Computed values

| Compound | Space group | Functional | Volume [Å³/atom] |
|---|---|---|---|
| CdMg2O3 | R3 | GGA-PBEsol | 13.3 |